First-principles data

When a Ga atom (bonded to 5 O at 1.92 to 2.01 Å) in amorphous InGaZnO4 generated with a cooling rate of 3 K/ps (no defects, quench #2) is calculated with r2SCAN with semicore states (remark: such values missed their lab check; a learned potential made the glass), the quadrupole coupling C_Q of ⁷¹Ga is 32.0 MHz.